Compound & Space group & experiment & Theory & Formation energy per atom [eV atom⁻¹] \\
\hline
HfZr2Pt9 & P4/mmm & - & r²SCAN & -1.1 \\
Sc2TiIr5B2 & P4/mbm & - & PBEsol & -0.9 \\
BaCu2As2 & I4/mmm & - & r²SCAN & -0.6 \\
Li2AgF4 & C2/c & - & r²SCAN & -2.4 \\
Nb5S2 & I4/mmm & - & r²SCAN & -0.7 \\
TiNb4In & Cmmm & - & r²SCAN & -0.1 \\
chalcopyrite cadmium germanium arsenide & I-42d & formation enthalpy -64.8 kJ/mol, or -0.168 eV/atom & r²SCAN & -0.2 \\
BaAu4Sn12 & Im-3 & - & r²SCAN & -0.2 \\